Computed values

Calculations on a neutral Pt vacancy in MgPtSn (space group F-43m) (24-atom cell, from the pure elements) with r2SCAN meta-GGA yield a defect formation energy of 2.40 eV.